Simulation summary

r2SCAN+rVV10 with HSE06 band edges predicts that Ti(0001)/ilmenite-type ZnTiO$_3$(10−14) has an electron barrier of 0.84 eV.

r2SCAN+rVV10 with HSE06 band edges gives the TaIr$_3$(100)/B$_4$C(010) interface (remark: this method failed a lab check: a barrier's change between two metals on one substrate) an electron barrier of 2.06 eV and a hole barrier of 1.72 eV.

r2SCAN with HSE06 band edges predicts that GaN(000-1) contacted by VN (remark: this method failed its lab check) has an electron barrier of 0.85 eV and a hole barrier of 2.31 eV.

r2SCAN with HSE06 band edges gives GaN(000-1) contacted by PtGe (remark: this method failed its lab check) an electron barrier of 0.99 eV and a hole barrier of 2.16 eV.

r2SCAN with HSE06 band edges predicts that α-Ga$_2$O$_3$(0001) contacted by VPt$_2$ (remark: this method failed its lab check) has an electron barrier of 0.91 eV and a hole barrier of 3.72 eV.

r2SCAN with HSE06 band edges gives PdIn on Si(111) (remark: this method failed its lab check) an electron barrier of 0.68 eV and a hole barrier of 0.44 eV.

r2SCAN+rVV10 with HSE06 band edges predicts that the ZrIr$_3$(110)/RuSi(110) interface (remark: this method failed a lab check: a barrier's change between two metals on one substrate) has an electron barrier of 0.42 eV and a hole barrier of 0.28 eV.

r2SCAN with HSE06 band edges predicts that Si(110) contacted by ScSi (remark: this method failed its lab check) has an electron barrier of 0.43 eV and a hole barrier of 0.69 eV.

r2SCAN with HSE06 band edges gives AlGaN$_2$(000-1) contacted by Ru$_2$B$_3$ (remark: this method failed its lab check) an electron barrier of 1.66 eV and a hole barrier of 2.52 eV.

r2SCAN with HSE06 band edges predicts that Si(110) contacted by ZrIr$_2$ (remark: this method failed its lab check) has an electron barrier of 0.41 eV and a hole barrier of 0.71 eV.

r2SCAN+rVV10 with HSE06 band edges predicts that the ThGe(100)/ZnSnSb$_2$(100) interface (remark: this method failed a lab check: a barrier's change between two metals on one substrate) has an electron barrier of 0.21 eV and a hole barrier of 0.15 eV.

r2SCAN+rVV10 with HSE06 band edges gives Re(0001)/rutile-type ZnF$_2$(110) an electron barrier of 1.96 eV.

r2SCAN with HSE06 band edges gives Si(110) contacted by ScNi (remark: this method failed its lab check) an electron barrier of 0.19 eV and a hole barrier of 0.93 eV.

r2SCAN+rVV10 with HSE06 band edges predicts that the Th(100)/ScN(100) interface (remark: this method failed a lab check: a barrier's change between two metals on one substrate) has an electron barrier of -0.15 eV and a hole barrier of 1.08 eV.

r2SCAN with HSE06 band edges predicts that Ga$_2$AsSb(001) contacted by La$_2$Sn$_5$ (remark: this method failed its lab check) has an electron barrier of 0.05 eV and a hole barrier of 0.36 eV.

r2SCAN with HSE06 band edges gives Si(100) contacted by Gd$_3$Si$_5$, with C segregation (remark: this method failed its lab check; 4f levels left out) an electron barrier of 0.39 eV and a hole barrier of 0.72 eV.

r2SCAN with HSE06 band edges predicts that AlSb(001) contacted by Yb$_3$Si$_5$ (remark: this method failed a lab check: a barrier's change between two contacts on one III–V crystal; this method failed a lab check: a barrier's change between two nitrides or other such compounds on Si or Ge) has an electron barrier of 0.66 eV and a hole barrier of 0.91 eV.

r2SCAN with HSE06 band edges predicts that Na on O-terminated diamond(110) (remark: this method failed its lab check) has an electron barrier of 4.11 eV and a hole barrier of 1.19 eV.

r2SCAN with hybrid band edges gives Mg$_{0.8}$Hf$_{0.2}$O$_{1.2}$ in contact with Si (remark: a learned potential made the glass; this method failed its lab check) an electron barrier of 1.344 eV and a hole barrier of 3.477 eV.

r2SCAN with HSE06 band edges gives Sr on AlGaAs2(110) (remark: this method failed a lab check: a barrier's change between two contacts on one III–V crystal; this method failed a lab check: a barrier's change between two nitrides or other such compounds on Si or Ge) an electron barrier of 0.67 eV and a hole barrier of 1.07 eV.

r2SCAN with HSE06 band edges predicts that diamond(100) contacted by PdAs$_2$ (remark: this method failed its lab check) has an electron barrier of 4.18 eV and a hole barrier of 1.12 eV.

r2SCAN with HSE06 band edges predicts that Si(111) contacted by YNi (remark: this method failed its lab check) has an electron barrier of 0.44 eV and a hole barrier of 0.68 eV.

r2SCAN with HSE06 band edges gives GaAs(100) contacted by Ru$_2$B$_3$ (remark: this method failed its lab check) an electron barrier of 0.70 eV and a hole barrier of 0.53 eV.

r2SCAN with HSE06 band edges gives NiP on Si(001) (remark: this method failed its lab check) an electron barrier of 0.55 eV and a hole barrier of 0.57 eV.